At the DD-PBE0 on HSE06 geometries level, an aluminum-for-silicon substitution in beta-Si3N4 (charge 0, spin 1/2, about Cs symmetry, nucleus: Si with 4 N at 1.73 to 1.74 Å, 4.25 Å from the atom with the most spin, mean of 2 alike) (remark: the isotropic part lacks core polarization) shows an isotropic hyperfine constant a(²⁹Si) of 1.40 MHz and a ²⁹Si anisotropic hyperfine parameter b (with A∥ = a + 2b) of -0.16 MHz.
At the HSE06 hybrid DFT level, substitutional chlorine in Si (charge +2, spin 1/2, about C2v symmetry, nucleus: Si with 3 Si at 2.31 to 2.32 Å, with the most spin, mean of 2 alike) (remark: the isotropic part lacks core polarization) shows an isotropic hyperfine constant a(²⁹Si) of -44.8 MHz and a ²⁹Si anisotropic hyperfine parameter b (with A∥ = a + 2b) of -27.0 MHz.